Compound, Space group, Functional, Result
Li2ScPaTe4, "P2/m, No. 10", r2SCAN+rVV10, abs(m_spin) on Sc (SOC) 0.22 μB; abs(m_spin) on Pa (SOC) 1.15 μB
C2H5N11O2, "P-1, No. 2", r2SCAN+rVV10, N 2p electron count per atom (filled states) 3.2; VBM-referenced center of mass of the occupied N 2p partial DOS -5.23 eV
Ti3TaRh4, "Pmma, No. 51", r2SCAN meta-GGA, imaginary part of the dielectric constant due to interband transitions at 3 eV 19; imaginary part of the dielectric constant due to interband transitions at 5 eV 13
Zr6SbN, "R-3, No. 148", r2SCAN meta-GGA, partial DOS of Zr 4d states at E_F per eV and Zr atom 0.85; partial DOS of Sb 5s states at E_F per eV and Sb atom 0.016; partial DOS of Sb 5p states at E_F per eV and Sb atom 0.061; partial DOS of N 2p states at E_F per eV and N atom 0.086
Cs4GeO4, "P-1, No. 2", r2SCAN meta-GGA, effective mass of electrons at an angle of 5° to [1−10] 0.43 m_e; conduction-band effective mass along the [110] axis 0.73 m_e; m_e* at 5° from the ab-plane normal 0.82 m_e
GeNb3(PO4)6, "R3, No. 146", r2SCAN meta-GGA, electron density-of-states effective mass 4.5 m_e; 300 K effective density of conduction-band states N_C 2.4e+20 cm⁻³; energy difference from the first conduction band to the next with the same spin 0.05 eV; energy of the opposite-spin conduction band minimum above the CBM 0.20 eV; hole effective mass m_p* 8.2 m_e; valence band DOS mass 6.2 m_e
Ac4IrBr5, "Immm, No. 71", r2SCAN+rVV10, average QTAIM charge of Ac 1.69 e; average QTAIM charge of Ir -2.68 e; average QTAIM charge of Br -0.82 e
SrCaMnO4, "I4mm, No. 107", r2SCAN+U, atomic volume 12.2 Å3/atom
CaRhAsF, "P4/nmm, No. 129", r2SCAN meta-GGA, imaginary part of the dielectric constant due to interband transitions at 3 eV 6.0; imaginary part of the dielectric constant due to interband transitions at 5 eV 5.2
Mg8IrAg2, Immm, r2SCAN meta-GGA, "colour parameter L* 81; CIELAB a* (+ red, − green) -1; CIELAB b* -6; chroma (C*_ab) 6"
CaIr2Ge2, "P4/nmm, No. 129", r2SCAN meta-GGA, reflectance at 450 nm 49 %; reflectance at 550 nm 52 %; reflectance at 633 nm 60 %; reflectance at 650 nm 59 %
Sc5TiAl3, "P6_3/mcm, No. 193", r2SCAN meta-GGA, Sc 3d electron count per atom (filled states) 1.9; E_F-referenced center of mass of the occupied Sc 3d partial DOS -1.36 eV; Ti 3d electron count per atom (filled states) 2.8; E_F-referenced center of mass of the occupied Ti 3d partial DOS -1.06 eV; Al 3p electron count per atom (filled states) 2.8; E_F-referenced center of mass of the occupied Al 3p partial DOS -1.87 eV
Ta3Rh4In, "Pmma, No. 51", r2SCAN meta-GGA, Drude plasma frequency 2.87 eV; root-mean-square Fermi velocity 2.83 ×10⁵ m/s; ρλ 18.3 ×10⁻¹⁶ Ω m²; smallest principal plasma frequency 2.39 eV; ħω_p (max) 3.15 eV; ρλ product along the best axis 15.6 ×10⁻¹⁶ Ω m²
K6Zn3F14, "P3, No. 143", r2SCAN meta-GGA, energy above the ground-state hull 76 meV atom⁻¹; E_coh 3.52 eV per atom; ρ 2.86 g/cm3
CuMg5O6, C2/m, r2SCAN shifted to the HSE06 gap, "index of refraction at 34° to the a-axis for a wavelength of 589 nm 1.70; RI at 589 nm (along b) 1.79; refractive index (589 nm, 56° from c) 1.80"
K4NdDy3Te8, "R-3m, No. 166", r2SCAN+rVV10, energy separation between the two highest valence bands 0.00 eV